Computed values

PBE+D3(BJ) run on Nb2Mo2S3Se2Te3 (Pm, No. 6) finished: mean bond length at the Mo site for 6-fold coordination = 2.597 Å, mean bond length at the Nb site for 6-fold coordination = 2.569 Å
DFT-PBEsol run on Zr2MoWO10 (Cm, No. 8) finished: mean bond length at the Mo site for 6-fold coordination = 1.917 Å, mean bond length at the W site for 6-fold coordination = 1.921 Å
DFT-PBEsol run on TiV2MoO8 (P-1, No. 2) finished: mean bond length at the Mo site for 6-fold coordination = 1.953 Å
DFT-PBE run on Mo2WO9 (Cmmm, No. 65) finished: mean bond length at the Mo site for 6-fold coordination = 1.911 Å
DFT-PBE run on Ba2Sr2MoRuO8 (Amm2, No. 38) finished: mean bond length at the Mo site for 6-fold coordination = 1.972 Å
DFT-PBE run on CrMo3FeCoB4 (Pm, No. 6) finished: mean bond length at the Mo site for 6-fold coordination = 2.319 Å, mean bond length at the Cr site for 6-fold coordination = 2.241 Å
DFT-PBE run on Cr2Mo2FeCoB4 (P2/m, No. 10) finished: mean bond length at the Mo site for 6-fold coordination = 2.303 Å, mean bond length at the Cr site for 6-fold coordination = 2.236 Å
DFT-PBEsol run on ordered W0.5Mo0.5O3 (P2_1, No. 4) finished: mean bond length at the Mo site for 6-fold coordination = 1.928 Å
DFT-PBE run on Li4Hf2MoWO12 (C2, No. 5) finished: mean bond length at the Mo site for 6-fold coordination = 1.939 Å, mean bond length at the W site for 6-fold coordination = 1.946 Å
DFT-PBEsol run on HfTa2MoW2C6 (Pm, No. 6) finished: mean bond length at the Mo site for 6-fold coordination = 2.191 Å, mean bond length at the W site for 6-fold coordination = 2.202 Å